First-principles data

AsB₂N (P4̄m2), +1% biaxial strain in the (001) plane
functional: r²SCAN
out-of-plane strain normal to (001): -0.469 %

rutile GeO2 (P42/mnm), -3.6% biaxial strain in the (001) plane
functional: GGA-PBEsol
out-of-plane strain normal to (001): 2.635 %

D022 Al₃V, +2% biaxial strain in the (001) plane
functional: r²SCAN
out-of-plane strain normal to (001): -0.749 %

TiSi2C3 (I-4m2), -1% biaxial strain in the (001) plane
functional: GGA-PBEsol
out-of-plane strain normal to (001): 0.838 %